DFT results

crystal & space group & case & measured & method & remark & result \\
\hline
AuSn2Se4 & R-3m & (0001) surface & - & RPBE & - & adsorption energy of atomic oxygen at the GGA-RPBE level 2.30 eV \\
LaIr$_{2}$Al$_{9}$ & P6/mmm, #191 & - & - & DFT-r2SCAN & - & ρ 5.66 g/cm3; energy relative to the most stable decomposition products 70 meV atom⁻¹; cohesive energy E$_{c}$ 4.80 eV per atom; electronic density of states at the Fermi level N(E$_{F}$) 0.23 per eV per atom \\
KGdHfO$_{4}$ & Pnma, #62 & - & - & DFT-r2SCAN & - & total magnetic moment per atom 0.00 μB per atom \\
RbGa$_{4}$O(OH)$_{3}$F$_{8}$ & Cm, #8 & - & - & DFT-r2SCAN & - & ρ 3.69 g/cm3; energy relative to the most stable decomposition products 51 meV atom⁻¹; cohesive energy E$_{c}$ 4.20 eV per atom \\
MnRh4Ga3 & Fd-3m & - & - & DFT-r2SCAN & - & total magnetic moment per atom 0.58 μB per atom \\
CuSn$_{2}$S$_{4}$ & P4$_{3}$32, #212 & - & - & r²SCAN+rVV10 & - & bulk modulus 74 GPa \\
sinoite (disilicon dinitride oxide) & - & (010) face & - & DFT-PBEsol & - & E$_{surf}$ 2.17 J m-2 \\
Sc2Hf3Sb3 & Cmcm & - & - & DFT-r2SCAN & - & mean atomic volume 21.8 Å3/atom \\
ThOTe & P4/nmm & - & density = 9.72 g/cm³ (PbFCl type, X-ray density, X-ray diffraction) & DFT-r2SCAN & - & ρ 8.52 g/cm3; energy relative to the most stable decomposition products -92 meV atom⁻¹; cohesive energy E$_{c}$ 6.58 eV per atom \\
Ca$_{7}$Sc$_{2}$O$_{10}$ & C2/m, #12 & - & - & DFT-r2SCAN & - & ρ 3.37 g/cm3; energy relative to the most stable decomposition products 28 meV atom⁻¹; cohesive energy E$_{c}$ 6.05 eV per atom \\
LaBiO$_{2}$Te & I4mm, #107 & (116) face & - & r²SCAN+rVV10 & - & E$_{surf}$ 0.83 J m-2 \\
AlVO4 & Cmcm & - & - & r²SCAN+U & - & ρ 3.65 g/cm3; energy relative to the most stable decomposition products 21 meV atom⁻¹ \\
Li2CaMgAl2N4 & P-1 & (100) surface & - & DFT-r2SCAN & - & IP 2.04 eV \\
NaBa2La5Zn16Al8 & Pmmm & - & - & r²SCAN+rVV10 & - & ρ 5.42 g/cm3; energy relative to the most stable decomposition products 52 meV atom⁻¹; cohesive energy E$_{c}$ 2.97 eV per atom; electronic density of states at the Fermi level N(E$_{F}$) 0.42 per eV per atom \\
CsTiTe2 & R-3m & - & - & r²SCAN+rVV10 & the magnetic order is undecided & largest atomic magnetic moment 0.95 Bohr magnetons; μ_0M_s 0.00 T; magnitude of the spin polarization at the Fermi level 0.00 %; lowest energy among non-FM spin configurations, referenced to FM -1 meV per magnetic atom \\
Tl2TiO5 & Pnma & gap: HSE06, wavelength: 589, thickness: 500 & - & r²SCAN with independent particles and HSE06's gap, where absorption reaches 1 per μm & 0.37 eV above the gap & threshold energy hν for an absorption coefficient of 1 per micron 2.29 eV \\
AgCuGaAlTe$_{4}$ & I-4, #82 & H interstitial defect ($\mathrm{H_{i}}$) & - & the study of a defect (r²SCAN, against HSE06's band edges) & - & E$_{f}$(defect) at E$_{F}$ = (E$_{V}$ + E$_{C}$)/2 for the most favorable chemical potentials 1.96 eV \\
ErZnSi & P63/mmc & - & - & DFT-r2SCAN & - & bulk modulus 97 GPa \\
Mg$_{3}$RuIr$_{6}$ZnP$_{6}$ & R-3m, #166 & - & - & DFT-PBEsol & - & E$_{f}$ -0.60 eV per atom \\
Ba$_{4}$Mn$_{4}$MoO$_{3}$(PO$_{4}$)(P$_{2}$O$_{7}$)$_{3}$ & P1, #1 & - & - & r²SCANh & - & E$_{g}$ (r2SCANh) 2.11 eV \\
TlZr2AsSe2 & R3m & - & - & r²SCAN+rVV10 & - & mean atomic volume 23.7 Å3/atom \\
LiMgGeO2(BO3) & Pbam & - & - & r²SCAN+rVV10 & - & energy relative to the most stable decomposition products 3 meV atom⁻¹ \\
D019 yttrium trialuminide & P6$_{3}$/mmc, #194 & (0001) face & - & DFT-r2SCAN & - & E$_{surf}$ 1.40 J m-2 \\
GdBi7In8S24 & Cm & - & - & HSEsol & - & ρ 5.54 g/cm3; energy relative to the most stable decomposition products 31 meV atom⁻¹ \\
Hf$_{4}$ZnN$_{2}$ & Cmcm, #63 & (130) face & - & DFT-r2SCAN & on (130), next to Hf & H$_{2}$O dissociation barrier relative to the adsorbed molecule at the r2SCAN level 0.27 eV; E$_{ads}$(dissociated H$_{2}$O, adjacent fragments, r2SCAN) -3.08 eV; r2SCAN transition-state energy for H$_{2}$O dissociation -0.72 eV \\
CsAlO2 & Fd-3m & - & - & r²SCAN+rVV10 & - & weighted surface energy of the Wulff shape 1.21 J m-2; Wulff area ratio A$_{hkl}$/A$_{total}$ for the dominant form 54 %; degree of flatness of the equilibrium particle shape 1; elongation of the Wulff shape 1; sphericity of the equilibrium crystal shape 0.94; 5 nm particle formation energy -2.680 eV per atom \\
NaAsS$_{2}$ & C2/c, #15 & - & - & DFT-r2SCAN & - & total magnetic moment per atom 0.00 μB per atom \\
chalcopyrite AISe & I-42d, #122 & - & band gap = 1.18 eV & HSE06+D3 & - & computed energy band gap 1.00 eV \\
Ga$_{2}$Ge$_{2}$AsTe & R-3m, #166 & - & - & DFT-HSE06 & - & computed min. direct gap 1.08 eV \\
MgPH & C2, #5 & - & - & DFT-HSE06 & - & computed energy band gap 2.85 eV \\
CaNdNiTaO$_{6}$ & P2$_{1}$, #4 & (001) face & - & band alignment (HSE06, as a correction to r²SCAN+U) & from the mean of two faces 1.2 eV apart; about 1.0 eV more on a face of like energy & limiting energy barrier from GaAs at the lowest-energy facet with the HSE06 hybrid functional 0.81 eV \\
NbSb$_{31}$O$_{48}$ & P1, #1 & - & - & r²SCANh & - & computed energy band gap 1.49 eV \\